We ran PBEsol on HSE06 geometries on Fe on Ga's site next to S on N's site in wurtzite GaN in P63mc (charge 0, spin 2, about Cs symmetry, nucleus: Ga with 4 N at 1.90 to 1.97 Å, 3.27 Å from the atom with the most spin, mean of 2 alike) (remark: the isotropic part lacks core polarization) and found that its isotropic ⁶⁹Ga hyperfine coupling a is 12.5 MHz and its axial ⁶⁹Ga hyperfine coupling b (A∥ = a + 2b) is 0.84 MHz.
We ran DD-PBE0 on HSE06 geometries on the Si(Ga)-Be(Ga) associate in monoclinic Ga2O3 (charge +1, spin 1/2, on the Ga site with 4 O at a mean 1.84 Å and the Ga site with 4 O at a mean 1.84 Å, about Cs symmetry, nucleus: Ga with 6 O at 1.90 to 2.06 Å, 2.06 Å from the atom with the most spin, mean of 2 alike) (remark: the isotropic part lacks core polarization) and found that its isotropic ⁶⁹Ga hyperfine coupling a is -56.2 MHz and its axial ⁶⁹Ga hyperfine coupling b (A∥ = a + 2b) is -0.92 MHz.